First-principles data

Q: What does r2SCAN+rVV10 give for mercury monobromide (HgBr) (I4/mmm)?
A: The mean Bader charge (Hg) is 0.45 e and the mean Bader charge (Br) is -0.45 e.